Calculated properties

| Crystal | Symmetry | System | measured | Functional | Remark | Result |
|---|---|---|---|---|---|---|
| ScCdGa | P-6m2 | - | - | GGA-PBEsol | - | Debye temperature Θ_D from the average sound velocity 342.3 K |
| ordered Mg0.4Hg0.6Se0.6Te0.4 | R3m | under biaxial strain of +3% in the (0001) plane | - | B3PW91 | - | theoretical E_gap 0.34 eV |
| LiYPdSn | F-43m | - | - | HSE12s | - | theoretical E_gap 0.32 eV |
| CaAsN | P21/m | - | - | rev-vdW-DF2 | - | lowest Γ-point phonon frequency excluding acoustic modes (imaginary reported as negative) 83.68 cm^-1 |
| K2AcLaSe4 | P2/m | in the K2AcLaS4 lattice | - | r²SCAN | - | lowest Γ-point phonon frequency excluding acoustic modes (imaginary reported as negative) 49.43 cm^-1; mean electronic dielectric constant ε_∞ 4.926; polarization-averaged long-wavelength refractive index 2.219 |
| TiTeSe2S2 | P-1 | - | - | rVV10 | - | V/N 24.2 Å^3/atom |
| In2S2Te | Immm | - | - | PET-OMat-S (machine-learned potential) | - | V/N 28.3 Å^3/atom |
| NbFe4Au | F-43m | in the ZrFe4Au lattice | - | HISS | - | magnetic moment 1.66 Bohr magnetons per atom |
| Mg2Zn3Te5 | I4/mmm | - | - | HSE | doubtful: it includes the strain energy of another functional's geometry | formation energy from the elements -0.53 eV atom⁻¹ |
| ordered K0.5Rb1.5ZnSe2 | Cm | - | - | MACE-MPA-0+D3(BJ) (machine-learned potential) | - | V/N 30.7 Å^3/atom |
| Ag3CuCl4 | I-42m | - | - | GGA-PBEsol | - | a-axis length 5.739 Å; lattice parameter c 11.42 Å; density 4.670 g/cm³; average nearest-neighbor distance 2.386 Å |
| Ni2GeO4 | Fd-3m | under biaxial strain of -2% in the (001) plane | - | GGA-PBEsol | - | lowest Γ-point phonon frequency excluding acoustic modes (imaginary reported as negative) 158.7 cm^-1 |
| Rb3Al2GaBi3H3 | R3 | +3% uniaxial strain parallel to [1-100] | - | evGW@r2SCAN | - | theoretical E_gap 0.85 eV |
| ZrCr2SiC4 | P3m1 | in the TiCr2SiC4 lattice | - | HSE | without LO-TO splitting | highest-frequency Γ mode without LO–TO splitting 798 cm^-1 |
| KPbIrH6 | F-43m | - | - | SevenNet-0 (machine-learned potential) | - | elastic tensor component C11 48.80 GPa; elastic tensor component C12 22.54 GPa; elastic tensor component C44 -37.03 GPa |
| Ta2NbMo3C3 | P3m1 | - | - | LDA | - | electronic density of states near the Fermi level (within about 0.2 eV) 0.349 states/eV per atom |
| Sn6STe5 | P-3m1 | - | - | SG4 | - | lowest Γ-point phonon frequency excluding acoustic modes (imaginary reported as negative) 27.86 cm^-1 |
| ordered Hf0.5Ti0.5SeTe | P-3m1 | +1% uniaxial strain parallel to [11-20] | - | r2SCAN+D3(BJ) | without LO-TO splitting | highest-frequency Γ mode without LO–TO splitting 272 cm^-1 |
| ordered Ge0.5Si0.5C | P-6m2 | - | - | LDA | - | theoretical minimum direct band gap 1.640 eV |
| La2ScAg3 | P4/mmm | - | - | GGA-PBEsol | without LO-TO splitting | highest-frequency Γ mode without LO–TO splitting 179 cm^-1 |
| Cs2NaInCl4 | P2/m | - | - | GGA-PBEsol | - | incompressibility 18 GPa |
| ordered Ga0.25Al0.75As | Amm2 | - | Ga0.25Al0.75As (alloy, F-43m): smallest direct gap 2.42 eV (300 K, Schottky barrier photoresponse) | r2SCAN0 | - | theoretical minimum direct band gap 2.863 eV |
| TiPt4Al | Cmmm | - | - | MVS | - | electronic density of states near the Fermi level (within about 0.2 eV) 0.444 states/eV per atom |
| CaAg2Zn2 | I4/mmm | - | - | LDA+U+SOC | - | electronic density of states near the Fermi level (within about 0.2 eV) 0.444 states/eV per atom |